First-principles data

## Sr4GaSn (C2/c)
r²SCAN results
NN Sr–Ga separation: 3.28 Å
NN Sr–Sn separation: 3.45 Å